tetragonal LuBiO4 (space group I41/a, No. 88) by HSE -> calculated band gap 2.49 eV
triclinic C4H12I4N2 (space group P-1, No. 2), 3 GPa by TASK -> calculated band gap 2.37 eV
cubic CrIr2Ge (space group Fm-3m, No. 225) by HSE -> calculated band gap 0.00 eV
orthorhombic GeH2ClI (space group Pna21, No. 33), 2 GPa by r2SCAN0 -> calculated band gap 5.32 eV